compound	space group	system	method	result
NbMnC	Pnc2	+2.4% uniaxial strain along [001]	DFT (r2SCAN)	DOS near E<sub>F</sub> (about ±0.4 eV) 0.460 states/eV per atom; spin polarization ratio near the Fermi energy 5.38 %; largest local magnetic moment (spin contribution) 2.486 Bohr magnetons
Ga<sub>3</sub>Al<sub>3</sub>N<sub>4</sub>As<sub>2</sub>	Pmm2	-1% [010] uniaxial strain	DFT (LDA)	DOS near E<sub>F</sub> (about ±0.4 eV) 0.122 states/eV per atom